| Crystal | Symmetry | System | Theory | Remark | Defect formation energy [eV] |
|---|---|---|---|---|---|
| CaLa2InO | P4/mmm | neutral O vacancy, 30-atom cell, from the pure elements | r²SCAN+D3(BJ) | - | 7.18 |
| LaMn4Se8 | R-3m, rhombohedral | V_Se⁰ (site 1 of 2), supercell size: 26 atoms, reference: pure elements | MACE-MPA-0 (machine-learned potential) | - | 0.96 |
| GdAuCu4 | F-43m, cubic | V_Au⁰, supercell size: 24 atoms, reference: pure elements | r2SCAN | doubtful: it includes the strain energy of another functional's geometry | 2.13 |
| Au6Cu | P4/mmm, tetragonal | V_Au⁰ (12-fold site), supercell of 28 atoms, under copper-rich conditions | r2SCAN | - | 0.52 |
| Cu2Ti3O8 | C2/m, monoclinic | Li_i⁰, supercell size: 26 atoms, reference: pure elements | MACE-MPA-0 (machine-learned potential) | not the ground state | -3.03 |
| In4NAs3 | Amm2, orthorhombic | V_As⁰ (site 2 of 2), supercell size: 32 atoms, reference: pure elements | PET-OMAD-S (machine-learned potential) | - | 1.08 |
| Ba5InSi2 | I4/mcm | neutral Si vacancy, 32-atom cell, from the pure elements | HSE06 | doubtful: it includes the strain energy of another functional's geometry | 1.25 |
| Mg3ScZn8 | P3m1, trigonal | V_Zn⁰ (site 1 of 4), supercell size: 36 atoms, reference: pure elements | BEEF-vdW | doubtful: it includes the strain energy of another functional's geometry | 0.51 |
| ScTiSnN | P63mc, hexagonal | V_N⁰, supercell size: 32 atoms, reference: pure elements | PBEsol | - | 4.72 |
| Ta3Nb5P8 | Amm2, orthorhombic | Ta_Nb⁰ (site 2 of 4), supercell size: 32 atoms, reference: pure elements | r²SCAN+D3(BJ)-ATM | - | 0.16 |
| Cd3InAlO6 | R3m, rhombohedral | V_O⁰ (site 3 of 6), supercell size: 33 atoms, reference: pure elements | HSE06 | doubtful: it includes the strain energy of another functional's geometry | 2.50 |
| Ba2ZrFeO6 | I4/mmm, tetragonal | V_O⁰, supercell size: 30 atoms, reference: pure elements | GAM | doubtful: it includes the strain energy of another functional's geometry | 1.03 |
| Hf3Rh4In | R-3m, rhombohedral | V_Rh⁰ (8-fold site), supercell size: 32 atoms, reference: pure elements | PBEsol | - | 1.49 |
| IrGe2 | C2/m, monoclinic | V_Ge⁰ (site 3 of 3), supercell of 36 atoms, under germanium-rich conditions | SCAN+rVV10 | doubtful: it includes the strain energy of another functional's geometry | 2.27 |
| LaPd4ZnAl2 | R-3m, rhombohedral | La_Al⁰, supercell size: 32 atoms, reference: pure elements | r2SCAN | - | 1.09 |
| NbMoCr2N2 | P4mm, tetragonal | Nb_Cr⁰ (site 2 of 2), supercell size: 24 atoms, reference: pure elements | WC | doubtful: it includes the strain energy of another functional's geometry | 0.06 |